Calculated properties

crystal  space group  case  functional  remark  transition level above valence band (+2/0) [eV]  transition level below conduction band (+2/0) [eV]
monoclinic K6Si2O7  P2_1/c  oxygen-site vacancy, atomic position 4e: 0.43, 0.66, 0.63  HSE06  further charges may be stable  3.04  2.21